First-principles data

According to DFT-r2SCAN, rhombohedral Ca3MoO6(12-32) surface [R-3] has a surface energy per unit area of 1.04 J/m^2.
At the DFT-r2SCAN level, aluminate sodalite Ca4Al6O12Te(211) surface shows a surface energy per unit area of 1.36 J/m^2.
According to r2SCAN+rVV10, triclinic Ba3Nb2O2(PO4)4(001) surface [P-1] has a surface energy per unit area of 0.53 J/m^2.
According to DFT-r2SCAN, C14 ZrFe2(20-21) surface [P63/mmc] has a surface energy per unit area of 2.40 J/m^2.
At the DFT-r2SCAN level, a (102)-oriented surface of famatinite (Cu3SbS4) shows a surface energy per unit area of 0.32 J/m^2.
At the DFT-r2SCAN level, tetragonal Sc5Bi4Se(110) surface [I4/mmm] shows a surface energy per unit area of 0.43 J/m^2.
At the DFT-r2SCAN level, monoclinic Rb2Au5In3(20-1) surface [C2/m] (remark: perhaps lowered by a distortion) shows a surface energy per unit area of 0.43 J/m^2.
At the r2SCAN+rVV10 level, trigonal GeTe2(11-21) surface [P-3m1] shows a surface energy per unit area of 0.38 J/m^2.
According to DFT-r2SCAN, monoclinic Ti5Sb(100) surface [C2/m] has a surface energy per unit area of 1.77 J/m^2.
According to DFT-r2SCAN, the (110) surface of ZrPt8 [I4/mmm] has a surface energy per unit area of 1.88 J/m^2.
According to DFT-r2SCAN, the (102) surface of BaSrCu2O4 [P4/mmm] has a surface energy per unit area of 0.91 J/m^2.
At the DFT-r2SCAN level, orthorhombic Ti2VO4(011) surface [Fdd2] shows a surface energy per unit area of 1.50 J/m^2.
At the DFT-r2SCAN level, trigonal Mn4Fe2Ga3(0001) surface [P-3m1] shows a surface energy per unit area of 1.44 J/m^2.
According to DFT-r2SCAN, the (0001) surface of SrAl2Sb2O7 [R-3] (remark: may be polar) has a surface energy per unit area of 1.91 J/m^2.
According to DFT-r2SCAN, tetragonal TiMnPt2(213) surface [I4/mmm] has a surface energy per unit area of 2.00 J/m^2.
According to r2SCAN+rVV10, monoclinic CoNbTe2(100) surface [P21/c] has a surface energy per unit area of 0.20 J/m^2.